First-principles data

According to r²SCAN+rVV10, polar orthorhombic (Pca21) Hf0.5Zr0.5O2 with Y on 6.25% of the cation sites and compensating vacancies on 1.56% of the O sites (uniform cation-plane-crossing switching path through Pbcm (oxygen crosses), (001) film, ε_biax = -2%, one quasirandom Hf15Zr15Y2O63 cell) (remark: not checked against measurements) has a polarization switching barrier of 141.6 meV per formula unit, an energy of the polarization-reversed state with respect to the starting state, for a fixed dopant arrangement of 2.7 meV per formula unit and a Ps along c (ΔP/2) of 65.8 μC cm⁻². According to GGA-PBEsol, wurtzite GaN ((0001) film at +3% biaxial strain, uniform polarization reversal through the layered hexagonal structure) (remark: not checked against measurements) has a polarization switching barrier of 421.0 meV per formula unit. According to r²SCAN+rVV10, GaN (wurtzite), Sr content 8.33% and Sn content 8.33% of cation sites (zero stress, one Ga40Sr4Sn4N48 SQS supercell, coherent switching path through the planar layered-hexagonal structure) (remark: not checked against measurements) has a polarization switching barrier of 423.2 meV per formula unit, an energy of the polarization-reversed state with respect to the starting state, for a fixed dopant arrangement of 11.8 meV per formula unit and a Ps along c (ΔP/2) of 125.2 μC cm⁻². At the GGA-PBEsol level, w-GaN with 12.5% Si and 4.17% compensating vacancies on the cation sublattice (zero stress, single Ga40Si6N48 SQS, lowest-energy unconstrained switching path found, 48 f.u. reversed) (remark: not checked against measurements) shows a polarization switching barrier of 93.8 meV per formula unit. At the r²SCAN level, polar orthorhombic (Pca21) ZrO2 with Al on 6.25% of the cation sites and compensating vacancies on 1.56% of the O sites ((001) film, biaxial strain ε = -3%, one Zr30Al2O63 quasirandom cell, lowest-lying unconstrained +P to −P path found, 32 f.u.) (remark: not checked against measurements) shows a polarization switching barrier of 31.5 meV per formula unit. At the HSE06 on r²SCAN+rVV10 geometries level, La-substituted wurtzite Al0.67Sc0.33N (4.17% cation-site substitution) (zero stress, one Al30Sc16La2N48 SQS supercell, coherent switching path through the planar layered-hexagonal structure) (remark: not checked against measurements) shows a polarization switching barrier of 126.9 meV per formula unit. At the GGA-PBEsol level, polar orthorhombic (Pca21) ZrO2 with Sc on 6.25% of the cation sites and compensating vacancies on 1.56% of the O sites ((001) film with εxx = εyy = -2% in the film plane, one Zr30Sc2O63 SQS supercell, all polar units switched together via the tetragonal phase) (remark: not checked against measurements) shows a polarization switching barrier of 29.2 meV per formula unit, an energy of the polarization-reversed state with respect to the starting state, for a fixed dopant arrangement of 4.6 meV per formula unit and a Ps along c (ΔP/2) of 56.1 μC cm⁻². According to LDA, w-Zn0.67Mg0.33O with 12.5% Ga and 6.25% compensating vacancies on the cation sublattice (zero stress, single Zn23Mg16Ga6O48 SQS, lowest-energy unconstrained switching path found, 48 f.u. reversed) (remark: not checked against measurements) has a polarization switching barrier of 15.7 meV per formula unit. At the r²SCAN level, B-substituted wurtzite AlN (25% cation-site substitution) (zero stress, one Al36B12N48 SQS supercell, coherent switching path through the planar layered-hexagonal structure) (remark: not checked against measurements) shows a polarization switching barrier of 299.5 meV per formula unit and an energy of the polarization-reversed state with respect to the starting state, for a fixed dopant arrangement of -2.1 meV per formula unit. According to LDA, polar orthorhombic (Pca21) HfO2 with Ba on 3.12% of the cation sites and compensating vacancies on 1.56% of the O sites ((111) film, biaxial strain ε = +2%, one Hf31BaO63 quasirandom cell, lowest-lying unconstrained +P to −P path found, 32 f.u.) (remark: not checked against measurements) has a polarization switching barrier of 30.9 meV per formula unit. At the r²SCAN+rVV10 level, polar orthorhombic (Pca21) ZrO2 with In on 12.5% of the cation sites and Ta on 12.5% of the cation sites (fully relaxed, one Zr24In4Ta4O64 SQS, uniform shift-across (SA) switching path through Pbcm, O passing through the cation planes) (remark: not checked against measurements) shows a polarization switching barrier of 126.7 meV per formula unit, an energy of the polarization-reversed state with respect to the starting state, for a fixed dopant arrangement of 1.5 meV per formula unit and a Ps along c (ΔP/2) of 67.6 μC cm⁻². At the HSE06 on r²SCAN+rVV10 geometries level, charge-compensated La/Y co-doped polar orthorhombic ZrO2 (Pca2_1) with La on 3.12% and Y on 3.12% of cation sites and vacancies on 1.56% of O sites (fully relaxed, one Zr30LaYO63 SQS, uniform switching through the tetragonal P4_2/nmc structure) (remark: not checked against measurements) shows a polarization switching barrier of 33.5 meV per formula unit. According to HSE06 on r²SCAN+rVV10 geometries, polar orthorhombic (Pca21) ZrO2 with Be on 3.12% of the cation sites and compensating vacancies on 1.56% of the O sites (fully relaxed, one Zr31BeO63 SQS, uniform switching through the tetragonal P4_2/nmc structure) (remark: not checked against measurements) has a polarization switching barrier of 21.4 meV per formula unit. At the GGA-PBEsol level, polar orthorhombic (Pca21) ZrO2 with Lu on 12.5% of the cation sites and Ta on 12.5% of the cation sites (zero stress, single Zr24Lu4Ta4O64 SQS, lowest-energy unconstrained switching path found, 32 f.u. reversed) (remark: not checked against measurements) shows a polarization switching barrier of 30.4 meV per formula unit. At the GGA-PBEsol level, La-substituted wurtzite GaN (8.33% cation-site substitution) ((0001) film, -1% biaxial strain, Ga44La4N48 SQS cell, homogeneous polarization switching via the h-BN-like structure) (remark: not checked against measurements) shows a polarization switching barrier of 508.0 meV per formula unit, an energy of the polarization-reversed state with respect to the starting state, for a fixed dopant arrangement of 1.0 meV per formula unit and a Ps along c (ΔP/2) of 130.2 μC cm⁻². According to r²SCAN+rVV10, Gd-substituted wurtzite GaN (8.33% cation-site substitution) ((0001) film, +1% biaxial strain, Ga44Gd4N48 SQS cell, homogeneous polarization switching via the h-BN-like structure) (remark: not checked against measurements) has a polarization switching barrier of 467.6 meV per formula unit and an energy of the polarization-reversed state with respect to the starting state, for a fixed dopant arrangement of 0.5 meV per formula unit. At the HSE06 on r²SCAN+rVV10 geometries level, polar orthorhombic (Pca21) ZrO2 with La on 6.25% of the cation sites and compensating vacancies on 1.56% of the O sites, with the dopants filling adjacent cation planes in turn, normal to the polar phase's b axis (stress-free, Zr30La2O63 cell, uniform polarization reversal with the polar and spacer layers swapping roles) (remark: not checked against measurements) shows a polarization switching barrier of 42.3 meV per formula unit. According to r²SCAN, Pca2₁ Hf0.5Zr0.5O2 with 6.25% Ce on the cation sites (zero stress, single Hf15Zr15Ce2O64 SQS, lowest-energy unconstrained switching path found, 32 f.u. reversed) (remark: not checked against measurements; its saddle is one of uniform reversal) has a polarization switching barrier of 49.4 meV per formula unit. At the r²SCAN+rVV10 level, polar orthorhombic (Pca21) Hf0.5Zr0.5O2 with Gd on 6.25% of the cation sites and compensating vacancies on 1.56% of the O sites (+1% biaxially strained (001) film, disorder represented by a single Hf15Zr15Gd2O63 SQS, concerted polarization flip, polar and spacer layers exchanging roles) (remark: not checked against measurements) shows a polarization switching barrier of 34.8 meV per formula unit, an energy of the polarization-reversed state with respect to the starting state, for a fixed dopant arrangement of 15.5 meV per formula unit and a Ps along c (ΔP/2) of 45.0 μC cm⁻². According to HSE06 on r²SCAN+rVV10 geometries, polar orthorhombic (Pca21) HfO2 with Mo on 6.25% of the cation sites and compensating vacancies on 3.12% of the cation sites (stress-free, one quasi-random Hf29Mo2O64 cell, uniform polarization reversal with oxygen crossing the cation planes, through Pbcm) (remark: not checked against measurements) has a polarization switching barrier of 179.0 meV per formula unit. According to r²SCAN+rVV10, polar orthorhombic (Pca21) ZrO2 with Sn on 6.25% of the cation sites (stress-free, one quasi-random Zr30Sn2O64 cell, lowest unconstrained path found for polarization reversal in 32 formula units) (remark: not checked against measurements; the saddle is unconfirmed) has a polarization switching barrier of 34.4 meV per formula unit. According to LDA, wurtzite ZnO (stress-free, lowest unconstrained path found for polarization reversal in 48 formula units) (remark: not checked against measurements) has a polarization switching barrier of 67.2 meV per formula unit. According to LDA, polar orthorhombic (Pca21) Hf0.5Zr0.5O2 ((001) film at -2% biaxial strain, one quasi-random Hf16Zr16O64 cell, uniform polarization reversal with the polar and spacer layers swapping roles) (remark: not checked against measurements) has a polarization switching barrier of 57.0 meV per formula unit and a Ps along c (ΔP/2) of 62.1 μC cm⁻². At the r²SCAN level, polar orthorhombic (Pca21) ZrO2 with Cd on 6.25% of the cation sites and compensating vacancies on 3.12% of the O sites (fully relaxed, one Zr30Cd2O62 SQS, uniform switching through the tetragonal P4_2/nmc structure) (remark: not checked against measurements) shows a polarization switching barrier of 31.6 meV per formula unit, an energy of the polarization-reversed state with respect to the starting state, for a fixed dopant arrangement of 23.9 meV per formula unit and a Ps along c (ΔP/2) of 43.2 μC cm⁻². At the HSE06 on r²SCAN+rVV10 geometries level, AlN (wurtzite), Zn content 4.17% and Hf content 4.17% of cation sites (zero stress, single Al44Zn2Hf2N48 SQS, lowest-energy unconstrained switching path found, 48 f.u. reversed) (remark: not checked against measurements) shows a polarization switching barrier of 81.5 meV per formula unit. According to GGA-PBEsol, V,N-codoped polar orthorhombic HfO2 (Pca2₁) with V on 6.25% of cation sites and N on 3.12% of anion sites (zero stress, single Hf30V2O62N2 SQS, lowest-energy unconstrained switching path found, 32 f.u. reversed) (remark: not checked against measurements; the saddle is unconfirmed) has a polarization switching barrier of 59.3 meV per formula unit. At the r²SCAN level, In-substituted wurtzite Al0.83Sc0.17N (16.7% cation-site substitution) (zero stress, one Al32Sc8In8N48 SQS supercell, coherent switching path through the planar layered-hexagonal structure) (remark: not checked against measurements) shows a polarization switching barrier of 227.4 meV per formula unit, an energy of the polarization-reversed state with respect to the starting state, for a fixed dopant arrangement of 0.0 meV per formula unit and a Ps along c (ΔP/2) of 120.6 μC cm⁻². According to r²SCAN+rVV10, wurtzite Al0.67Sc0.33N in which Be replaces 6.25% of the cations and 2.08% of the N sites are left vacant for charge compensation (zero stress, single Al29Sc16Be3N47 SQS, lowest-energy unconstrained switching path found, 48 f.u. reversed) (remark: not checked against measurements) has a polarization switching barrier of 53.7 meV per formula unit. According to r²SCAN+rVV10, polar orthorhombic (Pca21) Hf0.5Zr0.5O2 with Ga on 6.25% of the cation sites and compensating vacancies on 1.56% of the O sites ((111) film at +2% biaxial strain, one quasi-random Hf15Zr15Ga2O63 cell, lowest unconstrained path found for polarization reversal in 32 formula units) (remark: not checked against measurements; its saddle is one of uniform reversal) has a polarization switching barrier of 25.6 meV per formula unit. According to r²SCAN, polar orthorhombic (Pca21) HfO2 with Ti on 18.8% of the cation sites (stress-free, one quasi-random Hf26Ti6O64 cell, uniform polarization reversal with oxygen crossing the cation planes, through Pbcm) (remark: not checked against measurements) has a polarization switching barrier of 134.7 meV per formula unit, an energy of the polarization-reversed state with respect to the starting state, for a fixed dopant arrangement of -1.6 meV per formula unit and a Ps along c (ΔP/2) of 75.2 μC cm⁻². At the GGA-PBEsol level, charge-compensated W-doped polar orthorhombic Hf0.5Zr0.5O2 (Pca2_1) with W on 6.25% and vacancies on 3.12% of the cation sites (stress-free, one SQS (Zr15Hf14W2O64), homogeneous switching, polar layers become spacers and spacers become polar) (remark: not checked against measurements; another path to the same state is lower) shows a polarization switching barrier of 87.0 meV per formula unit. At the r²SCAN level, wurtzite AlN with Mg on 16.7% of the cation sites and Ta on 8.33% of the cation sites ((0001) film at -3% biaxial strain, one quasi-random Al36Mg8Ta4N48 cell, uniform polarization reversal through the layered hexagonal structure) (remark: not checked against measurements) shows a polarization switching barrier of 566.1 meV per formula unit, an energy of the polarization-reversed state with respect to the starting state, for a fixed dopant arrangement of 6.3 meV per formula unit and a Ps along c (ΔP/2) of 142.2 μC cm⁻².